compound  system  theory  remark  result
wet chemical oxidation of the Si-Si bond in silicon (cluster model SiF$_3$-SiH$_3$) by aqueous ClO⁻  3 further explicit waters, etchant at 1 mol/L, multistep oxidation  DLPNO-CCSD(T)/CBS//B3LYP-D4 plus ωB97M-V/SMD solvation  this method missed its lab check; only the oxidant's O transfer was searched, and its Cl transfer may be much faster  overall free-energy barrier ΔG‡ (25 °C, largest climb from the reactants or any earlier minimum) 68.7 kJ mol⁻¹; lg(k/s⁻¹) per bond from Eyring theory at 25 °C and c(etchant) = 1 mol/L 0.8
Ga-Zn-O in the amorphous phase (Ga:Zn at. ratio 1:2)  O atom (neighbours Ga at 1.88 Å (which has 4 O), Zn at 1.98 Å (4 O), Zn at 2.00 Å (4 O), Zn at 2.04 Å (4 O)), defect-free, quenched sample 6  r2SCAN ΔSCF  not checked against measurements; a learned potential made the glass  O 1s chemical shift in binding energy, referenced to the average of all O sites in the defect-free film 0.85 eV